First-principles data

Task: estimate the r²SCAN result for olivine-type beryllium aluminum oxide.
Answer: mean phonon frequency (Be) 709 cm-1, mean phonon frequency (Al) 433 cm-1 and mean phonon frequency (O) 551 cm-1

Q: What does r²SCAN give for BaSn₂ (P-3m1)?
A: The mean phonon frequency is 95 cm-1, the Debye temperature of the mean phonon frequency is 182 K, the widest phonon gap is 16 cm-1, the zero point energy is 17.6 meV/atom and the isochoric specific heat at 298 K is 0.196 J/(g K).

Task: estimate the r²SCAN result for La₇Ni₃ (P6₃mc).
Answer: mean phonon frequency (La) 72 cm-1 and mean phonon frequency (Ni) 96 cm-1

Task: estimate the r2SCAN+U result for ZnMn2O6 (P-31m).
Answer: mean phonon frequency 365 cm-1, Debye temperature of the mean phonon frequency 700 K, widest phonon gap 45 cm-1, zero point energy 67.9 meV/atom and isochoric specific heat at 298 K 0.628 J/(g K)

Q: What does r²SCAN give for Li2CuSb (F-43m)?
A: The mean phonon frequency (Li) is 302 cm-1, the mean phonon frequency (Cu) is 106 cm-1 and the mean phonon frequency (Sb) is 115 cm-1.

Q: What does r2SCAN+rVV10 give for FrAuSiS₃ (C2/m)?
A: The mean phonon frequency (Fr) is 40 cm-1, the mean phonon frequency (Au) is 74 cm-1, the mean phonon frequency (Si) is 387 cm-1 and the mean phonon frequency (S) is 262 cm-1.

Task: estimate the r2SCAN+rVV10 result for TlAuH2Cl8 (P-1).
Answer: mean phonon frequency (Tl) 79 cm-1, mean phonon frequency (Au) 116 cm-1, mean phonon frequency (H) 1091 cm-1 and mean phonon frequency (Cl) 165 cm-1

Task: estimate the r²SCAN result for Rb2CN2 (C2/m).
Answer: mean phonon frequency (Rb) 80 cm-1, mean phonon frequency (C) 837 cm-1 and mean phonon frequency (N) 486 cm-1

Q: What does r²SCAN give for La2NHTe (I-4m2)?
A: The mean phonon frequency (La) is 122 cm-1, the mean phonon frequency (N) is 376 cm-1, the mean phonon frequency (H) is 961 cm-1 and the mean phonon frequency (Te) is 87 cm-1.

Task: estimate the r²SCAN result for vanadium antimonate (I4₁md).
Answer: mean phonon frequency (V) 303 cm-1, mean phonon frequency (Sb) 236 cm-1 and mean phonon frequency (O) 471 cm-1

Q: What does r²SCAN give for La₃Ir₃O₁₁ (Pn-3)?
A: The mean phonon frequency (La) is 129 cm-1, the mean phonon frequency (Ir) is 190 cm-1 and the mean phonon frequency (O) is 430 cm-1.

Q: What does r²SCAN give for Mg₂Al₃CrS₈ (R-3m)?
A: The mean phonon frequency (Mg) is 273 cm-1, the mean phonon frequency (Al) is 277 cm-1, the mean phonon frequency (Cr) is 235 cm-1 and the mean phonon frequency (S) is 266 cm-1.